DFT results

Compound  Space group  Theory  Remark  Energy relative to the composition-weighted average of GaAlO3 and GaInO3 in their R-3 forms [meV/atom]
Ga2AlInO6  R3, #146  LDA  doubtful: it includes the strain energy of another functional's geometry  25.70
Ga4AlIn3O12  R3, #146  LDA  doubtful: it includes the strain energy of another functional's geometry  24.53